Calculated properties

## Ti3O (P6222), (11-22) surface
r2SCAN meta-GGA results
surface energy: 2.20 J/m²

## InOs4Sc5(101) surface (P4/m)
r2SCAN meta-GGA results
surface energy: 1.94 J/m²

## Al18AuBa5Pt (P-1)
r2SCAN meta-GGA results
bulk modulus: 59 GPa

## Zr2NbCN2 (I4/mmm)
r2SCAN meta-GGA results
volume: 11.8 Å³ per atom

## Cr2Ni6O9 (P-31m)
HSE06 hybrid DFT results
magnetic moment: 0.00 μB per atom

## TaS5 (P21/m)
r2SCAN+D4 results
formation energy: -0.54 eV per atom

## AlCd7PTe31Zn24 (Cm)
HSEsol results
formation energy: -0.56 eV per atom

## Ga6Na4Pd7(100) surface (Im-3m)
r2SCAN meta-GGA results
surface energy: 0.86 J/m²

## Al6CrMo2Si2V (P1)
r2SCAN meta-GGA results
bulk modulus: 128 GPa

## GaInPd(331) surface (F-43m)
r2SCAN meta-GGA results
surface energy: 0.92 J/m²

## Al2Ir2Zn (P-3m1)
r2SCAN meta-GGA results
density: 10.82 g/cm³
energy above competing phases: 225 meV/atom
cohesive energy: 5.19 eV/atom
states at Fermi level: 0.43 per eV per atom

## As4Mo4Tc(110) surface (I4/m)
r2SCAN meta-GGA results
adsorption energy of whole H2O in r2SCAN: -0.67 eV

## B12H12Zn (C2/c)
HSE06 hybrid DFT results
computed least direct gap: 5.81 eV

## As3CoMo2 (P63/mmc)
r2SCAN meta-GGA results
density: 8.62 g/cm³
energy above competing phases: 27 meV/atom
cohesive energy: 4.36 eV/atom
states at Fermi level: 0.37 per eV per atom

## Al12Ti (I4/m)
r2SCAN meta-GGA results
computed band gap: 0.00 eV

## BiSbSe2S2 (Cmc21), (130) surface
r2SCAN+rVV10 results
surface energy: 0.43 J/m²

## βII-Li3O4V, neutral Va_{O} defect
r2SCAN+U results
change of the net moment by a vacancy: 0.00 μB

## NbO4V (Pbcn)
HSE06 hybrid DFT results
volume: 10.7 Å³ per atom

## Cs3ZnCl5 (I4/mcm)
r2SCAN meta-GGA results
shear modulus: 8 GPa
Young's modulus: 20 GPa

## Ga3Mn(212) surface (P42/mnm)
r2SCAN meta-GGA results
surface energy: 1.08 J/m²

## NbSn3 (P42/mnm)
GGA-PBEsol results
bulk modulus: 85 GPa

## CaHf2N4Sc (Imma)
r2SCAN meta-GGA results
shear modulus: 166 GPa
Young's modulus: 395 GPa

## Ni2V2O7 (P21/c)
r2SCAN+rVV10 results
formation energy: -2.12 eV per atom

## O5Ta2(210) surface (Fm-3m)
r2SCAN meta-GGA results
surface energy: 0.58 J/m²

## CuN2Se2Zr2(001) surface (P2/m)
GGA-PBEsol results
work function: 5.68 eV

## TlCu5O3 (P-3m1)
r2SCAN+U+rVV10 results
volume: 15.2 Å³ per atom

## Ca5Si3(0001) surface (P63/mcm)
r2SCAN meta-GGA results
surface energy: 0.63 J/m²

## Ga2Mg2N4Sr (P4/m)
r2SCAN meta-GGA results
magnetic moment: 0.00 μB per atom

## Nb2InC (Cmcm)
r2SCAN meta-GGA results
formation energy: -0.41 eV per atom

## BeNi3Si2 (Pnma)
r2SCAN meta-GGA results
formation energy: -0.39 eV per atom

## NbMoSi (P-62m)
r2SCAN meta-GGA results
bulk modulus: 230 GPa

## B4Mo (P63/mmc)
r2SCAN meta-GGA results
mean surface energy of the equilibrium shape: 3.19 J/m²
share of the equilibrium shape on its main form of face: 41 %
flatness of the equilibrium shape: 1
elongation of the equilibrium shape: 1.46
sphericity of the equilibrium shape: 0.94
formation energy of a 5 nm particle: -0.052 eV per atom